Computed values

* bcc Mo Σ5 (210)[001] symmetrical tilt grain boundary with Cr impurity, substituting on the most open Mo site, one solute atom per 0.89 nm²: r²SCAN (remark: this method missed its lab check) dopant or impurity segregation energy, bulk Mo substitutional site as zero (negative if trapped) 0.01 eV